DFT results

compound, space group, theory, result
Ag₂Au₃Ga₂, "C2/m, no. 12", r²SCAN, field gradient Vzz (Ag) 4.08 ×10²¹ V/m²; field gradient's asymmetry (Ag) 0.09; field gradient Vzz (Ga) 6.45 ×10²¹ V/m²; field gradient's asymmetry (Ga) 0.54; quadrupole coupling size (Ga) 26.7 MHz; highest NQR line (Ga) 14.0 MHz
Sc₃CoSi₂, "Pnma, no. 62", r²SCAN, field gradient Vzz (Co) 11.0 ×10²¹ V/m²; field gradient's asymmetry (Co) 0.13; quadrupole coupling size (Co) 112 MHz; highest NQR line (Co) 23.9 MHz
V₃ICl₇, "P3m1, no. 156", r2SCAN+U+rVV10, field gradient Vzz (V) -5.72 ×10²¹ V/m²; field gradient's asymmetry (V) 0.03; quadrupole coupling size (V) 7.19 MHz; highest NQR line (V) 1.54 MHz; field gradient Vzz (I) 6.59 ×10²¹ V/m²; field gradient's asymmetry (I) 0.34
LaSiBi, "Cmcm, no. 63", r2SCAN+rVV10, field gradient Vzz (Bi) 76.2 ×10²¹ V/m²; field gradient's asymmetry (Bi) 0.06; quadrupole coupling size (Bi) 778 MHz; highest NQR line (Bi) 130 MHz
FrPt2Te3, R-3m, r2SCAN+rVV10, field gradient Vzz (Fr) -11.4 ×10²¹ V/m²; field gradient's asymmetry (Fr) 0.00; field gradient Vzz (Te) -15.7 ×10²¹ V/m²; field gradient's asymmetry (Te) 0.36
Bi₂ZnB₂O₇, "Pba2, no. 32", r²SCAN, field gradient Vzz (Zn) 2.09 ×10²¹ V/m²; field gradient's asymmetry (Zn) 1; quadrupole coupling size (Zn) 6.16 MHz; highest NQR line (Zn) 1.63 MHz
Mg₂Pd₃P, "R-3m, no. 166", r²SCAN, field gradient Vzz (Mg) -1.36 ×10²¹ V/m²; field gradient's asymmetry (Mg) 0.00; quadrupole coupling size (Mg) 6.55 MHz; highest NQR line (Mg) 1.97 MHz; field gradient Vzz (P) -1.54 ×10²¹ V/m²; field gradient's asymmetry (P) 0.00
CsK2RuCl8, P2/m, r2SCAN+rVV10, field gradient Vzz (Cs) 4.97 ×10²¹ V/m²; field gradient's asymmetry (Cs) 0.69; quadrupole coupling size (Cs) 0.413 MHz; highest NQR line (Cs) 0.084 MHz; field gradient Vzz (K) -1.23 ×10²¹ V/m²; field gradient's asymmetry (K) 0.27
V₂RhPd, "P4/mmm, no. 123", r²SCAN, field gradient Vzz (Pd) 2.69 ×10²¹ V/m²; field gradient's asymmetry (Pd) 0.00; quadrupole coupling size (Pd) 42.9 MHz; highest NQR line (Pd) 12.9 MHz
Ba2Ag3Ga4Sn, P-4m2, r²SCAN, field gradient Vzz (Ba) -3.89 ×10²¹ V/m²; field gradient's asymmetry (Ba) 0.85; quadrupole coupling size (Ba) 22.2 MHz; highest NQR line (Ba) 12.4 MHz; field gradient Vzz (Sn) -10.5 ×10²¹ V/m²; field gradient's asymmetry (Sn) 0.00
CsTl₂Sn₂Cl₇, "Imm2, no. 44", r2SCAN+rVV10, field gradient Vzz (Cs) -4.53 ×10²¹ V/m²; field gradient's asymmetry (Cs) 0.39; quadrupole coupling size (Cs) 0.375 MHz; highest NQR line (Cs) 0.079 MHz; field gradient Vzz (Tl) 7.09 ×10²¹ V/m²; field gradient's asymmetry (Tl) 0.78
Ni₃Nb(PO₄)₄, "Pm, no. 6", r2SCAN+U, field gradient Vzz (Nb) 13.3 ×10²¹ V/m²; field gradient's asymmetry (Nb) 0.61; quadrupole coupling size (Nb) 103 MHz; highest NQR line (Nb) 16.6 MHz
SrSn₂P₂, "R-3m, no. 166", r2SCAN+rVV10, field gradient Vzz (Sr) -0.19 ×10²¹ V/m²; field gradient's asymmetry (Sr) 0.00; quadrupole coupling size (Sr) 1.41 MHz; highest NQR line (Sr) 0.234 MHz; field gradient Vzz (Sn) -7.81 ×10²¹ V/m²; field gradient's asymmetry (Sn) 0.00
Cu3ZnGe, R-3m, r²SCAN, field gradient Vzz (Cu) -1.84 ×10²¹ V/m²; field gradient's asymmetry (Cu) 0.57; quadrupole coupling size (Cu) 9.78 MHz; highest NQR line (Cu) 5.15 MHz; field gradient Vzz (Zn) 5.96 ×10²¹ V/m²; field gradient's asymmetry (Zn) 0.00
Er₂Au₂Sn, "P4₂/mnm, no. 136", r²SCAN, field gradient Vzz (Sn) 4.40 ×10²¹ V/m²; field gradient's asymmetry (Sn) 0.00
C15 NbCr2, Fd-3m, r²SCAN, field gradient Vzz (Nb) 0.00 ×10²¹ V/m²; field gradient Vzz (Cr) -1.75 ×10²¹ V/m²; field gradient's asymmetry (Cr) 0.00; quadrupole coupling size (Cr) 6.33 MHz; highest NQR line (Cr) 3.17 MHz
C₆H₁₀CdN₄O₈S₂, "P2₁/c, no. 14", r2SCAN+rVV10, field gradient Vzz (Cd) -10.2 ×10²¹ V/m²; field gradient's asymmetry (Cd) 0.44; field gradient Vzz (S) -1.04 ×10²¹ V/m²; field gradient's asymmetry (S) 0.87; quadrupole coupling size (S) 1.75 MHz; highest NQR line (S) 0.980 MHz
CuTi3V2(PO4)6, P1, r2SCAN+U, field gradient Vzz (Cu) 27.4 ×10²¹ V/m²; field gradient's asymmetry (Cu) 0.05; quadrupole coupling size (Cu) 146 MHz; highest NQR line (Cu) 72.8 MHz
CrNi₆Al, "P4/mmm, no. 123", r²SCAN, field gradient Vzz (Cr) 1.18 ×10²¹ V/m²; field gradient's asymmetry (Cr) 0.00; quadrupole coupling size (Cr) 4.29 MHz; highest NQR line (Cr) 2.15 MHz; field gradient Vzz (Al) -0.05 ×10²¹ V/m²; field gradient's asymmetry (Al) 0.00
Mg2AuAlSe4, I-42m, r2SCAN+rVV10, field gradient Vzz (Mg) 0.071 ×10²¹ V/m²; field gradient's asymmetry (Mg) 0.00; quadrupole coupling size (Mg) 0.343 MHz; highest NQR line (Mg) 0.103 MHz; field gradient Vzz (Al) -0.25 ×10²¹ V/m²; field gradient's asymmetry (Al) 0.00
KSrScBr6, P-31c, r2SCAN+rVV10, field gradient Vzz (K) 0.173 ×10²¹ V/m²; field gradient's asymmetry (K) 0.00; quadrupole coupling size (K) 0.253 MHz; highest NQR line (K) 0.126 MHz; field gradient Vzz (Sr) 2.42 ×10²¹ V/m²; field gradient's asymmetry (Sr) 0.00
BiB₂O₄F, "P3₂, no. 145", r²SCAN, field gradient Vzz (Bi) -30.8 ×10²¹ V/m²; field gradient's asymmetry (Bi) 0.42; quadrupole coupling size (Bi) 314 MHz; highest NQR line (Bi) 51.6 MHz; field gradient Vzz (F) 14.3 ×10²¹ V/m²; field gradient's asymmetry (F) 0.09
SrMgAu₂, "Pnma, no. 62", r²SCAN, field gradient Vzz (Sr) -0.72 ×10²¹ V/m²; field gradient's asymmetry (Sr) 0.30; quadrupole coupling size (Sr) 5.34 MHz; highest NQR line (Sr) 0.883 MHz; field gradient Vzz (Mg) 0.79 ×10²¹ V/m²; field gradient's asymmetry (Mg) 0.58
Ba₄Cu₃Ag, "Pmm2, no. 25", r²SCAN, field gradient Vzz (Ag) 7.57 ×10²¹ V/m²; field gradient's asymmetry (Ag) 0.38